First-principles data

SrSi₂ (strontium disilicide) (space group P-3m1, No. 164) by DFT-PBE → elastic constant C13 29.72 GPa, elastic constant C33 68.20 GPa, elastic constant C44 41.85 GPa, Drude plasma energy ħω_p averaged over directions 3.072 eV, basal-plane Drude plasma energy ħω_p 3.303 eV, Drude ħω_p (c-axis component) 2.548 eV
zinc hafnium phosphide ZnHfP₂ (space group R3m, No. 160) by DFT-PBE → elastic constant C13 42.09 GPa, elastic constant C33 95.54 GPa, elastic constant C44 7.44 GPa, Poisson's ratio ν_H in the Hill approximation 0.387, longitudinal sound velocity v_l (polycrystalline) 3.885 km/s, transverse elastic wave velocity in the polycrystal 1.669 km/s
Mg₃P₂ (trimagnesium diphosphide) (space group P-3m1, No. 164) by PBE+D3 → elastic constant C13 31.54 GPa, elastic constant C33 110.1 GPa, elastic constant C44 33.03 GPa, Poisson's ratio ν_H in the Hill approximation 0.294, longitudinal sound velocity v_l (polycrystalline) 6.756 km/s, transverse elastic wave velocity in the polycrystal 3.648 km/s
magnesium zinc selenide MgZn₂Se₃ (space group P3m1, No. 156) by DFT (LDA) → elastic constant C13 47.51 GPa, elastic constant C33 117.0 GPa, elastic constant C44 13.99 GPa
GaAl₂BN₄ (space group P3m1, No. 156) by DFT-PBEsol → elastic constant C13 113.9 GPa, elastic constant C33 482.9 GPa, elastic constant C44 100.3 GPa
Mg2Zn2S3Se (space group P3m1) by DFT-PBEsol → elastic constant C13 41.48 GPa, elastic constant C33 109.4 GPa, elastic constant C44 18.88 GPa, Poisson's ratio ν_H in the Hill approximation 0.338, longitudinal sound velocity v_l (polycrystalline) 5.273 km/s, transverse elastic wave velocity in the polycrystal 2.608 km/s
Al₄PAs₃ (space group R3m, No. 160) by DFT-PBEsol → elastic constant C13 40.09 GPa, elastic constant C33 146.9 GPa, elastic constant C44 36.01 GPa, Poisson's ratio ν_H in the Hill approximation 0.271, empirically estimated Vickers hardness 6.181 GPa, longitudinal sound velocity v_l (polycrystalline) 6.201 km/s
Al₄PAs₂Sb (space group I-42m, No. 121) by DFT-PBEsol → elastic constant C13 53.35 GPa, elastic constant C33 103.2 GPa, elastic constant C44 48.98 GPa, Poisson's ratio ν_H in the Hill approximation 0.273, empirically estimated Vickers hardness 5.677 GPa, longitudinal sound velocity v_l (polycrystalline) 5.782 km/s
Al₃As₂Sb (space group P3m1, No. 156) by DFT-PBEsol → elastic constant C13 34.37 GPa, elastic constant C33 127.1 GPa, elastic constant C44 30.64 GPa, Poisson's ratio ν_H in the Hill approximation 0.269, empirically estimated Vickers hardness 5.288 GPa, longitudinal sound velocity v_l (polycrystalline) 5.316 km/s
WC (tungsten monocarbide) (space group P6₃mc, No. 186) by DFT-PBEsol → elastic constant C13 234.7 GPa, elastic constant C33 601.0 GPa, elastic constant C44 33.05 GPa, Poisson's ratio ν_H in the Hill approximation 0.397, longitudinal sound velocity v_l (polycrystalline) 5.274 km/s, transverse elastic wave velocity in the polycrystal 2.184 km/s [expt.: WC (P-6m2): longitudinal speed of sound 6655 m/s, or 6.655 km/s, transverse speed of sound 4.3 km/s (ceramic, hot-pressed, 2.8 wt% W2C, about 1% porosity); WC (α-WC, P-6m2): Poisson's ratio 0.23]
LiPd intermetallic (space group P-6m2, No. 187) by DFT-PBEsol → elastic constant C13 39.76 GPa, elastic constant C33 138.1 GPa, elastic constant C44 23.40 GPa, Poisson's ratio ν_H in the Hill approximation 0.317, longitudinal sound velocity v_l (polycrystalline) 4.550 km/s, transverse elastic wave velocity in the polycrystal 2.356 km/s
CsKHCl (space group P4mm, No. 99) by DFT-PBEsol → elastic constant C13 6.82 GPa, elastic constant C33 20.32 GPa, elastic constant C44 3.30 GPa, Poisson's ratio ν_H in the Hill approximation 0.297, longitudinal sound velocity v_l (polycrystalline) 2.844 km/s, transverse elastic wave velocity in the polycrystal 1.529 km/s
GeSe₂ (germanium(IV) selenide) (space group P-3m1, No. 164) by DFT (LDA) → elastic constant C13 36.30 GPa, elastic constant C33 30.36 GPa, elastic constant C44 10.79 GPa, Poisson's ratio ν_H in the Hill approximation 0.325
tin cadmium fluoride SnCdF₄ (space group R-3m, No. 166) by DFT-PBE → elastic constant C13 69.69 GPa, elastic constant C33 115.6 GPa, elastic constant C44 31.34 GPa, Poisson's ratio ν_H in the Hill approximation 0.383, longitudinal sound velocity v_l (polycrystalline) 4.408 km/s, transverse elastic wave velocity in the polycrystal 1.918 km/s
gallium scandium nitride Ga₅Sc₃N₈ (space group P3m1, No. 156) by DFT-PBE → elastic constant C13 99.32 GPa, elastic constant C33 246.6 GPa, elastic constant C44 51.45 GPa, Poisson's ratio ν_H in the Hill approximation 0.311, longitudinal sound velocity v_l (polycrystalline) 7.065 km/s, transverse elastic wave velocity in the polycrystal 3.701 km/s
dhcp Pd (space group P63/mmc) by DFT-PBEsol → elastic constant C13 153.4 GPa, elastic constant C33 304.8 GPa, elastic constant C44 42.13 GPa
CsGeClI₂ (space group P4/mmm, No. 123) by rev-vdW-DF2 → elastic constant C13 11.12 GPa, elastic constant C33 50.97 GPa, elastic constant C44 11.39 GPa, Poisson's ratio ν_H in the Hill approximation 0.259, longitudinal sound velocity v_l (polycrystalline) 3.065 km/s, transverse elastic wave velocity in the polycrystal 1.747 km/s
Al₃P₂As (space group P3m1, No. 156) by DFT-r2SCAN → elastic constant C13 42.53 GPa, elastic constant C33 171.2 GPa, elastic constant C44 43.52 GPa
Si₃P₄ (space group P31c, No. 159) by DFT-PBEsol → elastic constant C13 32.23 GPa, elastic constant C33 131.9 GPa, elastic constant C44 28.10 GPa
scandium gallium aluminum nitride ScGaAlN₃ (space group I4mm, No. 107) by DFT-PBE → elastic constant C13 151.9 GPa, elastic constant C33 334.9 GPa, elastic constant C44 187.5 GPa, Poisson's ratio ν_H in the Hill approximation 0.218, longitudinal sound velocity v_l (polycrystalline) 8.857 km/s, transverse elastic wave velocity in the polycrystal 5.320 km/s
scandium indium gallium oxide ScInGa₂O₆ (space group P-3m1, No. 164) by DFT-PBEsol → elastic constant C13 138.9 GPa, elastic constant C33 278.3 GPa, elastic constant C44 99.04 GPa, Poisson's ratio ν_H in the Hill approximation 0.315, longitudinal sound velocity v_l (polycrystalline) 7.157 km/s, transverse elastic wave velocity in the polycrystal 3.723 km/s
Ga5P2As2Sb (space group I-4m2) by DFT (LDA) → elastic constant C13 53.83 GPa, elastic constant C33 117.7 GPa, elastic constant C44 56.10 GPa, Poisson's ratio ν_H in the Hill approximation 0.249, empirically estimated Vickers hardness 6.857 GPa, longitudinal sound velocity v_l (polycrystalline) 5.150 km/s
FeIr2Ni4Ge (space group P4/mmm) by DFT-PBE → elastic constant C13 160.6 GPa, elastic constant C33 312.1 GPa, elastic constant C44 127.4 GPa, maximum atom-resolved spin moment 2.876 μ_B
gallium aluminum nitride GaAl₄N₅ (space group R3m, No. 160) by DFT-PBEsol → elastic constant C13 83.26 GPa, elastic constant C33 428.1 GPa, elastic constant C44 99.46 GPa, Poisson's ratio ν_H in the Hill approximation 0.256, empirically estimated Vickers hardness 17.45 GPa, longitudinal sound velocity v_l (polycrystalline) 9.560 km/s
bct elemental tin (space group I4/mmm, No. 139) by DFT-PBE → elastic constant C13 45.76 GPa, elastic constant C33 44.49 GPa, elastic constant C44 20.29 GPa, Poisson's ratio ν_H in the Hill approximation 0.425, longitudinal sound velocity v_l (polycrystalline) 2.797 km/s, transverse elastic wave velocity in the polycrystal 1.008 km/s [expt.: Sn (I41/amd): Poisson's ratio 0.34 (298 K), longitudinal speed of sound 3.32 km/s (298 K), transverse speed of sound 1.7 km/s]
hafnium tantalum carbide HfTaC₂ (space group P4/mmm, No. 123) by DFT-r2SCAN → elastic constant C13 127.8 GPa, elastic constant C33 641.7 GPa, elastic constant C44 201.2 GPa, Poisson's ratio ν_H in the Hill approximation 0.204, longitudinal sound velocity v_l (polycrystalline) 6.587 km/s, transverse elastic wave velocity in the polycrystal 4.019 km/s
Al₂PAs (space group R3m, No. 160) by PBE+D3 → elastic constant C13 38.05 GPa, elastic constant C33 155.0 GPa, elastic constant C44 39.26 GPa, Poisson's ratio ν_H in the Hill approximation 0.257, empirically estimated Vickers hardness 6.726 GPa, longitudinal sound velocity v_l (polycrystalline) 6.700 km/s
scandium lutetium aluminum oxide Sc₂LuAlO₆ (space group P-6m2, No. 187) by DFT-PBEsol → elastic constant C13 110.7 GPa, elastic constant C33 257.5 GPa, elastic constant C44 81.92 GPa, Poisson's ratio ν_H in the Hill approximation 0.332, longitudinal sound velocity v_l (polycrystalline) 6.957 km/s, transverse elastic wave velocity in the polycrystal 3.490 km/s
tin germanide SnGe (space group P-3m1, No. 164) by WC → elastic constant C13 29.89 GPa, elastic constant C33 101.3 GPa, elastic constant C44 21.20 GPa, Poisson's ratio ν_H in the Hill approximation 0.305, empirically estimated Vickers hardness 3.320 GPa, longitudinal sound velocity v_l (polycrystalline) 3.809 km/s
scandium gallium nitride Sc₅GaN₆ (space group P-3m1, No. 164) by DFT-r2SCAN → elastic constant C13 95.36 GPa, elastic constant C33 451.8 GPa, elastic constant C44 124.8 GPa, Poisson's ratio ν_H in the Hill approximation 0.233, longitudinal sound velocity v_l (polycrystalline) 9.216 km/s, transverse elastic wave velocity in the polycrystal 5.439 km/s
WC-type tantalum monoarsenide by optB88-vdW → elastic constant C13 134.3 GPa, elastic constant C33 341.0 GPa, elastic constant C44 172.6 GPa, Poisson's ratio ν_H in the Hill approximation 0.244, longitudinal sound velocity v_l (polycrystalline) 5.053 km/s, transverse elastic wave velocity in the polycrystal 2.939 km/s
titanium molybdenum nitride TiMoN₂ (space group P-6m2, No. 187) by DFT-PBEsol → elastic constant C13 146.1 GPa, elastic constant C33 762.4 GPa, elastic constant C44 222.2 GPa, Poisson's ratio ν_H in the Hill approximation 0.221, longitudinal sound velocity v_l (polycrystalline) 9.267 km/s, transverse elastic wave velocity in the polycrystal 5.547 km/s